We ran r2SCAN meta-GGA on the 121Sb Mössbauer parameters of Hf10FeSb5 (#97) and found that its average isomer shift relative to InSb is 2.53 mm/s.